Simulation summary

| crystal | symmetry | system | theory | remark | result | observed |
|---|---|---|---|---|---|---|
| Mn2GeBr6 | P-31m | - | r2SCAN+rVV10 | - | hole effective mass (harmonic mean over directions) 1.119 m₀; polycrystalline shear modulus in the Voigt-Reuss-Hill approximation 10.99 GPa; polycrystalline Young's modulus (Hill) 28.14 GPa; elastic modulus C11 56.98 GPa; elastic modulus C12 18.29 GPa; elastic modulus C13 9.56 GPa | - |
| IrCo6Pt | P-6m2, No. 187 | - | GGA-PBEsol | - | lattice constant a 5.104 Å; lattice parameter c 4.075 Å; density ρ 13.38 g/cm³; mean distance to the closest neighbouring atom 2.478 Å | - |
| ordered Hf2.5Ti1.5Cr3 | Pm, No. 6 | - | HSE12s | - | calculated energy gap 0.0 eV | - |
| CeIrGa3 | I4mm, No. 107 | - | HSE06 hybrid DFT | doubtful: the cells may be in different spin or electronic states, so their differences needn't come from the stated change | formation enthalpy -0.7 eV atom⁻¹ | - |
| Hg2Sn2STe3 | Pmmm | - | r2SCAN meta-GGA | - | formation enthalpy -0.2 eV atom⁻¹ | - |
| Ti3C2Si MAX phase | - | shear strain of +2.25% between the [11-20] and [0001] directions | TASK | - | density of states within about 0.4 eV of the Fermi energy 0.289 states/eV per atom | - |
| Cs2MoF6 | P-3m1, No. 164 | - | DFT-LDA | - | density of states within about 0.2 eV of the Fermi energy 0.872 states/eV per atom; degree of spin polarisation around EF 100 %; maximum atom-resolved spin moment 1.588 μB | - |
| W2Pd2AgAu | Imma | at 4 GPa | EAM (force field) | - | mean atomic volume 16 Å^3/atom | - |
| SrLaZn2Si2 | Pmma | - | SevenNet-l3i5 (machine-learned potential) | - | mean atomic volume 23 Å^3/atom | - |
| Ba2Pd6GaAs | R-3m | - | PET-OMat-S (machine-learned potential) | - | elastic modulus C44 16.09 GPa; Poisson's ratio from the Hill-averaged bulk and shear moduli 0.379; longitudinal sound velocity vl (polycrystalline) 3.663 km/s; transverse acoustic velocity vT in polycrystalline form 1.615 km/s; Debye temperature (elastic) 192.1 K | - |
| Mg4GaPb | P4/mmm | - | MACE-MPA-0 (machine-learned potential) | - | mean atomic volume 25 Å^3/atom | - |
| NiAg2Mn2O6 | R-3, No. 148 | - | PET-OMat-S (machine-learned potential) | not the ground state | mean atomic volume 12 Å^3/atom | - |
| CdAl4Sb4Se | R3m, No. 160 | -2.4% uniaxial deformation along [11-20] | HSE06 hybrid DFT | - | average transverse strain 0.606 % | - |
| MgAuSb | F-43m | -2% biaxial strain in the (001) plane | WC | - | calculated energy gap 0.0 eV | - |
| Cu3AsS4 | P-43m, No. 215 | +2% uniaxial deformation along [001] | GGA-PBEsol | - | density of states within about 0.2 eV of the Fermi energy 0.320 states/eV per atom; E_strained − E_unstrained 1.008 meV/atom; uniaxial stress (tension positive) 1.044 GPa | - |
| Ga5AlP5As | P3m1, No. 156 | - | mTASK | - | hole effective mass (harmonic mean over directions) 0.295 m₀ | - |
| beryllium telluride | P-3m1, No. 164 | - | GLLB-SC | - | calculated energy gap 3.0 eV | BeTe (F-43m): band gap = 2.8 eV |
| hafnium(IV) oxide | Pmn21, No. 31 | - | MVS | doubtful | hole effective mass (harmonic mean over directions) 2.955 m₀ | - |
| Zr2TeSe | P-6m2 | - | r2SCAN meta-GGA | - | calculated energy gap 0.0 eV | - |
| TiMo5 | Cmmm, No. 65 | using the HfMo5 cell parameters | r2SCAN meta-GGA | - | mean distance to the closest neighbouring atom 2.746 Å; mean Ti-site bond distance (CN = 8) 2.785 Å | - |
| AgCu2Al | Pm, No. 6 | -1.2% uniaxial deformation along [010] | r2SCAN meta-GGA | - | lattice constant a 4.578 Å; b 2.746 Å; lattice parameter c 8.930 Å; density ρ 7.886 g/cm³; mean distance to the closest neighbouring atom 2.586 Å; minimum first-shell distance around Cu 2.540 Å | - |
| Hf2Ti4PtSb | Pm, No. 6 | - | GGA-PBEsol | - | density of states within about 0.2 eV of the Fermi energy 0.915 states/eV per atom | - |
| SeO2 | P42/mbc | - | evGW0@r2SCAN | - | calculated energy gap 5.7 eV | - |
| BaTiS4 | C2/c, No. 15 | (100) biaxial strain, ε = +1% | r2SCAN meta-GGA | - | E_strained − E_unstrained 1.193 meV/atom; average of the two in-plane principal stresses (tension taken as positive) 0.757 GPa | - |